Computed values

* diamond cubic silicon, Mn(i)–B(Si) complex, charge +1, spin 5/2, about C3v symmetry, nucleus: Si with 4 Si at 2.35 to 2.36 Å, 4.84 Å from the atom with the most spin, mean of 3 alike: DD-PBE0 on HSE06 geometries net spin on the atom (in its Voronoi cell) 0.028 electrons
* 4H-silicon carbide, V(C)–Mg(Si) complex, 4H polytype, charge -1, spin 1/2, on the hexagonal site of C and the quasi-cubic site of Si, about Cs symmetry, nucleus: Si with 4 C at 1.88 to 1.89 Å, 3.01 Å from the atom with the most spin: DFT-HSE06 net spin on the atom (in its Voronoi cell) 0.021 electrons, net s spin on the atom (in its PAW sphere) 0.003 electrons, net p spin on the atom (in its PAW sphere) 0.006 electrons, net d spin on the atom (in its PAW sphere) 0.004 electrons